DFT results

Task: estimate the HSE12s result for Hf replacing Ti (Hf_Ti) in Al2VTi (space group P4/mmm) (1 in 9).
Answer: DOS within ~0.4 eV of E_F 0.431 states/eV per atom

Q: What does SevenNet-l3i5 (machine-learned potential) give for In substituting for Ag in Ti3AgCu4 (space group Pmm2) (1 in 4)?
A: The substitution energy is -0.6 eV.

Task: estimate the r²SCAN+SOC result for a neutral Sc vacancy defect (v_Sc) (next to 3 Ga and 4 Pd) in Ga3PdSc4 (space group Pmm2) (32-atom cell, from the pure elements) (remark: doubtful: it includes the strain energy of another functional's geometry).
Answer: formation energy E_f 3.2 eV

Task: estimate the DFT (r2SCAN) result for As replacing Ge (As_Ge) in GaV4Ge (space group P4/mmm) (1 in 4).
Answer: DOS within ~0.4 eV of E_F 0.693 states/eV per atom

Task: estimate the hybrid DFT (HSE06) result for a (0001) film of Au3Sb2 (about 8 Å thick, with Cu for the outermost Au) (remark: doubtful).
Answer: DOS within ~0.2 eV of E_F 0.388 states/eV per atom

Q: What does HISS give for the (001) facet of Al3LaO6 (space group C2/c) (5.4 Å film)?
A: The calculated E_g is 5.7 eV.

Q: What does PET-OMat-S (machine-learned potential) give for Hf2ScN3 (space group P-3m1)?
A: The Hill-averaged shear modulus G_H is 155.1 GPa, the Young's modulus (Voigt–Reuss–Hill average) is 380.7 GPa, the elastic stiffness constant C11 is 434.9 GPa, the elastic stiffness constant C12 is 126.5 GPa, the elastic stiffness constant C13 is 138.6 GPa and the elastic stiffness constant C33 is 415.5 GPa.

Q: What does hybrid DFT (HSE06) give for the (110) facet of NiPdPt3Fe5 (space group P4mm) (5.6 Å film) (remark: doubtful: it includes the strain energy of another functional's geometry)?
A: The specific surface energy is 1.9 J m⁻².

Task: estimate the AM05 result for Ni3CdO4 (space group Pm-3n) (remark: doubtful: it includes the strain energy of another functional's geometry).
Answer: formation energy from the elements -0.9 eV/atom

Task: estimate the DFT (PBEsol) result for the (110) facet of disilver trioxide (space group Fdd2) (4.0 Å film).
Answer: vacuum work function 6.2 eV

Task: estimate the SevenNet-l3i5 (machine-learned potential) result for the (10-10) surface of Sc2Pt3Sn (space group P-3m1) (4.0 Å film).
Answer: specific surface energy 1.0 J m⁻²

Q: What does MS1 give for AgScFr2Cl6 (space group Fm-3m)?
A: The mean atomic volume is 30 Å3/atom.

Task: estimate the MACE-MPA-0 (machine-learned potential) result for a neutral Ti-on-Sc antisite defect (Ti_Sc) (site 1 of 2) in TiSc3N4 (space group Cmmm) (32-atom cell, from the pure elements).
Answer: formation energy E_f 0.6 eV

Task: estimate the PET-MAD-S 1.6 (machine-learned potential) result for AuCaSb (space group P63mc).
Answer: bulk modulus K 49 GPa

Task: estimate the DFT (r2SCAN) result for the (010) facet of IrCaO4 (space group P21/c) (7.7 Å film).
Answer: electron affinity 5.2 eV

Task: estimate the DFT (r2SCAN) result for a neutral Al-on-La antisite in La2Cu4AlSn3 (space group P-4m2) (30-atom cell).
Answer: avg. 1NN radial relaxation around the defect (+ outward, − inward) -0.007 Å and maximum host-atom displacement 0.259 Å